Calculated properties

[DFT-PBEsol] chalcopyrite AgGaS2 (space group I-42d), started as Cc: minimum optical phonon frequency ω_min at the Γ point (imaginary modes negative) = 33.85 cm^-1
[PET-OMAD-S (machine-learned potential)] Pd2ZnBi (space group No. 225), keeping the Pd2AgBi lattice: minimum optical phonon frequency ω_min at the Γ point (imaginary modes negative) = 70.90 cm^-1